compound & space group & system & method & result & observed \\
\hline
orthorhombic NaCaMnO$_4$ & Fdd2 & - & r2SCAN+U & calculated density 3.16 g/cm³; decomposition energy ΔE$_d$ (compound minus competing phases) 44 meV/atom & - \\
hexagonal FeSe & - & - & DFT (r2SCAN) & calculated density 6.33 g/cm³; decomposition energy ΔE$_d$ (compound minus competing phases) 152 meV/atom; cohesive energy 3.86 eV/atom; total DOS at the Fermi energy 0.64 per eV per atom & density 6.7 g/cm³ (hexagonal, 298 K); FeSe (P4/nmm): cohesive energy 707 kJ/mol (heats of formation) \\
rhombohedral Ta$_5$B$_{12}$ & R-3m & no spin & DFT (r2SCAN) & calculated density 10.78 g/cm³; cohesive energy 7.42 eV/atom; total DOS at the Fermi energy 0.121 per eV per atom & - \\
TiBeGe & P4/nmm & - & DFT (r2SCAN) & calculated density 5.38 g/cm³; cohesive energy 4.54 eV/atom; total DOS at the Fermi energy 0.31 per eV per atom & - \\